First-principles data

HSE06 on r2SCAN geometries run on amorphous In-Ga-Zn-O (In:Ga:Zn = 1:3:6), Zn atom (with a share of the trapped electrons; neighbours O at 2.02, 2.02 and 2.08 Å; nearest metal Ga at 2.46 Å; 1.74 Å from the defect) at an O vacancy (charge 0; the missing O was bonded to 1 Ga and 3 Zn; nearest metals Ga at 1.4 Å, Zn at 1.7 Å, Zn at 1.8 Å, Zn at 2.5 Å and Zn at 3.5 Å) (remark: such values missed their lab check; a learned potential made the glass) finished: nuclear quadrupole coupling constant C_Q of ⁶⁷Zn = 24.5 MHz, electric field gradient asymmetry parameter = 0.46
HSE06 on r2SCAN geometries run on a-InZnO (In:Zn = 1:2), Zn atom (bonded to 4 O; 3.93 Å from the defect) at an O vacancy with one H 2.9 Å away (charge -1; as H on metal; the missing O was bonded to 1 In and 3 Zn; the metals nearest to the vacant site are Zn at 1.5 Å, Zn at 1.6 Å, Zn at 1.9 Å, In at 2.7 Å and In at 2.9 Å) (remark: such values missed their lab check; a learned potential made the glass; metals trap two of the electrons, and in HSE06 such forms are almost never as stable as charge +1) finished: nuclear quadrupole coupling constant C_Q of ⁶⁷Zn = 29.9 MHz